Simulation summary

zircon scandium orthovanadate (110) surface, 9.6 Å film
functional: r2SCAN+D3(BJ)-ATM
electron affinity (EA): 5.10 eV

NaLiZnO2 (C2/m), (100) surface, 15.8 Å film
functional: r2SCAN+D3(BJ)
electron affinity (EA): 1.82 eV

AcSe$_2$Tl (10$\bar{1}$0) surface (R$\bar{3}$m), 13.0 Å film
functional: r2SCAN
electron affinity (EA): 3.02 eV

Cu2ZrF8 (I422), (101) surface, 4.7 Å film
functional: HISS
electron affinity (EA): 4.21 eV

AlNbO$_7$Sc$_2$ (010) surface (Cm), 4.4 Å film
functional: vdW-DF3-opt1
electron affinity (EA): 2.43 eV

FGaMoO$_4$ (100) surface (P4/nmm), 13.6 Å film
functional: PBEsol
electron affinity (EA): 4.98 eV

FeTa2O6 (C2/m), (010) surface, 3.8 Å film
functional: r2SCAN+rVV10
electron affinity (EA): 3.61 eV

Ag$_2$Cr$_2$MnS$_6$ (010) surface (C2/m), 10.2 Å film
functional: r2SCAN
electron affinity (EA): 4.88 eV

CuK$_2$O$_2$, film with its surfaces parallel to the (110) planes, about 11 Å thick (on the ordered crystal's own axes)
functional: SCAN+rVV10
electron affinity (EA): 3.65 eV

TlInF3 (C2/m), (110) surface, 12.5 Å film
functional: r2SCAN+SOC
electron affinity (EA): 3.27 eV

silver indium disulfide (100) surface (Pmn2$_1$), 10.3 Å film
functional: HSE06
electron affinity (EA): 4.44 eV

Ge$_5$Si (001) surface (P2$_1$/m), 9.7 Å film, hydrogen-capped
functional: r2SCAN+SOC
electron affinity (EA): 3.62 eV

NaSmTe2 (R-3m), (11-20) surface, 4.5 Å film
functional: HSE06
remark: doubtful
electron affinity (EA): 4.49 eV

Fr$_2$Te$_3$Zn$_2$ (010) surface (C2/m), 4.5 Å film
functional: HSE12s
remark: doubtful: the cells may differ in a second way, such as a distortion that only some of them made, so their differences needn't come from the stated change
electron affinity (EA): 2.06 eV

Br$_3$ClPdTl$_2$ (010) surface (Amm2), 15.2 Å film
functional: mBEEF
electron affinity (EA): 3.98 eV

Bi2Si2O7 (C2/m), (110) surface, 11.1 Å film
functional: r2SCAN
electron affinity (EA): 3.18 eV